Computed values

## HfSiO4 (hafnium orthosilicate) (I41/amd), F substituting for O next to Y substituting for Hf, charge +1, spin 1/2, about Cs symmetry, nucleus: Y with 7 O at 2.16 to 2.45 Å and 1 F at 2.30 Å, part of the defect, 2.45 Å from the atom with the most spin
r2SCAN on HSE06 geometries results
net spin on the atom (in its Voronoi cell): -0.004 electrons

## 4H-SiC (P63mc), As on Si's site next to Si on C's site, 4H polytype, charge 0, spin 1/2, on the hexagonal site of C and the quasi-cubic site of Si, about Cs symmetry, nucleus: Si with 3 Si at 2.16 to 2.18 Å and 1 As at 2.21 Å, part of the defect, 2.21 Å from the atom with the most spin
DD-PBE0 on HSE06 geometries results
remark: this charge is never the stable one
net spin on the atom (in its Voronoi cell): 0.001 electrons

## diamond cubic elemental silicon, In at a substitutional site next to Te at a substitutional site, charge 0, spin 1/2, about C3v symmetry, nucleus: Si with 4 Si at 2.36 Å, 4.27 Å from the atom with the most spin, mean of 3 alike
DFT-HSE06 results
remark: the cell is far too small for this state
net spin on the atom (in its Voronoi cell): 0.003 electrons
net s spin on the atom (in its PAW sphere): 0.001 electrons

## monoclinic hafnium dioxide (P21/c), Nb substituting for Hf next to Zr substituting for Hf, charge -1, spin 1, about C1 symmetry, nucleus: Hf with 7 O at 2.04 to 2.26 Å, 3.41 Å from the atom with the most spin
DFT-HSE06 results
net spin on the atom (in its Voronoi cell): 0.008 electrons
net d spin on the atom (in its PAW sphere): 0.007 electrons

## monoclinic ZrO2 (P21/c), N on O's site next to Ta on Zr's site, charge +1, spin 1/2, on the O site with 3 Zr at a mean 2.09 Å, about C1 symmetry, nucleus: Zr with 6 O at 2.03 to 2.26 Å and 1 N at 2.25 Å, 2.25 Å from the atom with the most spin
DFT-HSE06 results
remark: this charge is never the stable one
net spin on the atom (in its Voronoi cell): -0.008 electrons
net s spin on the atom (in its PAW sphere): -0.003 electrons
net d spin on the atom (in its PAW sphere): -0.008 electrons

## rutile titania (P42/mnm), Ag substituting for Ti, charge -2, spin 1/2, about C2h symmetry, nucleus: Ag with 6 O at 2.10 to 2.30 Å, part of the defect and with the most spin
PBEsol on HSE06 geometries results
net spin on the atom (in its Voronoi cell): 0.412 electrons

## 3C-gallium(III) phosphide, Cd substituting for Ga next to a P-site vacancy, charge +1, spin 1/2, about Cs symmetry, nucleus: Cd with 3 P at 2.49 Å, part of the defect, 3.96 Å from the atom with the most spin
DD-PBE0 on HSE06 geometries results
remark: this charge is never the stable one
net spin on the atom (in its Voronoi cell): 0.126 electrons

## HfZrO4 (Pc), Si on Hf's site next to W on Hf's site, polar orthorhombic phase, Hf and Zr in alternate (001) planes, charge -1, spin 3/2, about C1 symmetry, nucleus: Hf with 7 O at 2.04 to 2.31 Å, 3.44 Å from the atom with the most spin
DD-PBE0 on HSE06 geometries results
net spin on the atom (in its Voronoi cell): 0.007 electrons

## hexagonal La2O3 (P-3m1), Y on La's site, charge +1, spin 1/2, about C1 symmetry, nucleus: La with 7 O at 2.30 to 2.85 Å, 2.85 Å from the atom with the most spin
DFT-HSE06 results
net spin on the atom (in its Voronoi cell): 0.002 electrons
net p spin on the atom (in its PAW sphere): 0.003 electrons
net d spin on the atom (in its PAW sphere): -0.002 electrons
net f spin on the atom (in its PAW sphere): 0.001 electrons

## zinc blende SiGe, Y substituting for Si, an ordered alloy, charge 0, spin 1/2, about Cs symmetry, nucleus: Y with 4 Ge at 2.73 to 2.82 Å and 1 Si at 3.33 Å, part of the defect, 2.82 Å from the atom with the most spin
PBEsol on HSE06 geometries results
remark: sensitive to the k-mesh
net spin on the atom (in its Voronoi cell): 0.060 electrons

## wurtzite gallium(III) nitride (P63mc), In substituting for Ga next to a F interstitial defect, charge 0, spin 1/2, about C1 symmetry, nucleus: F with 2 Ga at 1.86 to 2.01 Å, part of the defect, 2.19 Å from the atom with the most spin
DFT-HSE06 results
remark: this charge is never the stable one
net spin on the atom (in its Voronoi cell): 0.067 electrons
net s spin on the atom (in its PAW sphere): 0.003 electrons
net p spin on the atom (in its PAW sphere): 0.057 electrons

## zinc blende indium(III) phosphide (F-43m), antisite P on the In sublattice next to antisite P on the In sublattice, charge +1, spin 1/2, about C1 symmetry, nucleus: P with 3 In at 2.55 to 2.56 Å and 1 P at 2.63 Å, with the most spin
DD-PBE0 on HSE06 geometries results
remark: this charge is never the stable one
net spin on the atom (in its Voronoi cell): 0.306 electrons